Calculations on rock salt strontium oxide ((110)-plane biaxial strain: +2.4%) with HSE yield a theoretical band gap Eg of 4.69 eV. Experimentally, unstrained SrO (Fm-3m) has a band gap of 5.77 eV.
Calculations on Sn2PbSi (I-42d) with optB88-vdW yield a lowest q = 0 optical phonon frequency ν_opt (minus sign if imaginary) of 30.67 cm-1.
Calculations on HfZnAl2 (Cmmm) with GGA-PBEsol yield a D(E) averaged from about 0.4 eV below to about 0.4 eV above EF of 0.270 states/eV per atom.
With r²SCAN, we obtain for Na2SiN2 (C2/m) (remark: doubtful) a harmonic average of the effective mass of holes over crystal directions of 2.042 mₑ.
Calculations on platinum diselenide (Fd-3m) with AM05 yield a theoretical lowest direct bandgap of 0.959 eV.
Calculations on VCo3Zn2 (P4/mmm) with GGA-PBEsol yield a D(E) averaged from about 0.2 eV below to about 0.2 eV above EF of 0.639 states/eV per atom, a modulus of rigidity (Hill average) of 84.44 GPa, a polycrystalline Young's modulus (Hill) of 222.7 GPa, a stiffness matrix element C11 of 277.0 GPa, a stiffness matrix element C12 of 195.2 GPa and a stiffness matrix element C13 of 158.0 GPa.
Calculations on ZrNbTa2Ge2 (P4mm) with r²SCAN+SOC yield a volume of 17.9 Å³ per atom.
With r²SCAN, we obtain for GaAl2B2As5 (R3m) (with the lattice vectors of InAl2B2As5) (remark: without LO-TO splitting) a highest-frequency Γ mode without LO–TO splitting of 606 cm-1.
With GGA-PBEsol, we obtain for Fr2SnCl4 (I4/mmm) a volume of 37.6 Å³ per atom.
Calculations on Li4HgN2 (R-3m) with GGA-PBEsol yield a volume of 10.9 Å³ per atom.
With TASK, we obtain for LuGaO3 (R32) a me* of 0.38 mₑ.
Calculations on Cu2HgPbSe2Te2 (Fmm2) with GGA-PBEsol yield a ΔHf of -0.11 eV per atom.